Computed values

amorphous Al2O3 with 7.2 OH per nm², reaction [C2H3O2]* + Mo(CO)6 → [C2H3O2]Mo(CO)5* + CO at a full inhibitor layer of acetic acid (bound by AcOH + OH* → C2H3O2* + H2O; 5.4 per nm²), 1.11 nm² cell
functional: rev-vdW-DF2//r2SCAN+rVV10
remark: not checked against measurements; one patch of a glass that a learned potential made; the reference layer relaxed to a lower form; the slab has a lower form
apparent activation energy relative to the separated reactants: 0.92 eV
ΔE‡ (from the adsorbed state): 1.32 eV
reaction energy with the products still adsorbed, referenced to the separated reactants: 0.31 eV
reaction energy between isolated reactants and isolated products: 0.45 eV

OH-terminated amorphous HfO2 (6.7 OH nm⁻²), reaction [CH3O3S]* + HfCp(NMe2)3 → NMe2* + [CH3O3S]Hf(C5H5)(NMe2)2* (HfCp(NMe2)3 = (cyclopentadienyl)tris(dimethylamido)hafnium) at a full inhibitor layer of methanesulfonic acid (bound by MeSO3H + OH* → CH3SO3* + H2O; 4.2 per nm²), less one molecule per cell,, 1.19 nm² supercell
functional: rev-vdW-DF2//r2SCAN+rVV10
remark: not checked against measurements; from a constrained structure, not a true saddle; one patch of a glass that a learned potential made; the reference layer relaxed to a lower form
apparent activation energy relative to the separated reactants: 1.08 eV
ΔE‡ (from the adsorbed state): 1.82 eV

OH-terminated amorphous SiO2 (4.1 OH nm⁻²), reaction [CHO2]* + Mo(CO)6 → [CHO2]Mo(CO)5* + CO at a full inhibitor layer of HCOOH (bound by HCOOH + OH* → CHO2* + H2O; 4.1 per nm²), 1.45 nm² supercell
functional: ωB97M-V//r2SCAN+rVV10
remark: not checked against measurements; from a constrained structure, not a true saddle; one patch of a glass that a learned potential made; the slab has a lower form
apparent activation energy relative to the separated reactants: 0.77 eV
ΔE‡ (from the adsorbed state): 1.35 eV

a-Si3N4 with 4.3 NH2/nm² and 4.3 NH/nm², reaction [C2F3O2]* + Ru(EtCp)2 → EtCp* + [C2F3O2]Ru(EtCp) (Ru(EtCp)2 = bis(ethylcyclopentadienyl)ruthenium) at a full inhibitor layer of CF3COOH (bound by CF3COOH + NH2* → C2O2F3* + NH3; 3.4 per nm²), less one molecule per cell,, 1.16 nm² supercell
functional: ωB97M-V//r2SCAN+rVV10
remark: not checked against measurements; from a constrained structure, not a true saddle; its edge-sharing tetrahedra may be unusually reactive; one patch of a glass that a learned potential made; the slab has a lower form
apparent activation energy relative to the separated reactants: 4.15 eV
ΔE‡ (from the adsorbed state): 5.13 eV